Computed values

r2SCAN+rVV10 gives TaNbGa2As6 (space group Cm, no. 8) (no spin) a formation energy from the elements of -0.3 eV/atom.
r2SCAN gives Sr3SnOS4 (space group Cm, no. 8) a formation energy from the elements of -2.0 eV/atom.
r2SCAN+U+rVV10 predicts that TiO(NO3)2 (space group P21/m, no. 11) has a formation energy from the elements of -1.2 eV/atom.
r2SCAN gives K2CoO3 (space group C2/m, no. 12) a formation energy from the elements of -1.5 eV/atom.
r2SCAN gives MnHf2S4 (space group Fd-3m, no. 227) a formation energy from the elements of -1.5 eV/atom.
r2SCAN gives Y3MgSn2 (space group P-31m, no. 162) a formation energy from the elements of -0.6 eV/atom.
r2SCAN gives Ba2Pd6InB (space group Fm-3m, no. 225) a formation energy from the elements of -0.4 eV/atom.
r2SCAN+rVV10 gives MgSbTe (space group P4/mmm, no. 123) a formation energy from the elements of -0.4 eV/atom.
r2SCAN predicts that LaNbSn2 (space group Amm2, no. 38) has a formation energy from the elements of -0.4 eV/atom.
r2SCAN gives InZr3N5 (space group Pmma, no. 51) a formation energy from the elements of -1.4 eV/atom.
r2SCAN+rVV10 gives Zr2SnS6 (space group P3m1) a formation energy from the elements of -1.4 eV/atom.
r2SCAN+rVV10 gives Ag2TaNbTe5 (space group P1, no. 1) a formation energy from the elements of -0.3 eV/atom.
r2SCAN predicts that Mg6CrO7 (space group C2/m, no. 12) has a formation energy from the elements of -2.8 eV/atom.
r2SCAN gives MoMn (space group Cmme, no. 67) a formation energy from the elements of 0.1 eV/atom.
r2SCAN+rVV10 gives MgNiGe3As4 (space group P3m1) (no spin) a formation energy from the elements of 0.0 eV/atom.
r2SCAN gives La2BN3 (space group Cmcm) a formation energy from the elements of -1.5 eV/atom.
r2SCAN+rVV10 predicts that Y2BiO5 (space group P21/c, no. 14) has a formation energy from the elements of -2.9 eV/atom.
r2SCAN+rVV10 predicts that Sc(AsF6)F2 (space group Pmn21) has a formation energy from the elements of -3.1 eV/atom.
r2SCAN+rVV10 predicts that CrFe3As3 (space group Cmcm) has a formation energy from the elements of -0.1 eV/atom.
r2SCAN+rVV10 predicts that YMoSbO7 (space group P21/c, no. 14) has a formation energy from the elements of -2.4 eV/atom.
r2SCAN gives MnAl2VS5 (space group Pm, no. 6) a formation energy from the elements of -1.2 eV/atom.
r2SCAN gives TiFeAl (space group I4mm, no. 107) a formation energy from the elements of -0.3 eV/atom.
r2SCAN gives In2AlN2 (space group Cmc21, no. 36) a formation energy from the elements of -0.6 eV/atom.
r2SCAN+rVV10 predicts that Fe3S4 (space group Aem2, no. 39) has a formation energy from the elements of -0.5 eV/atom.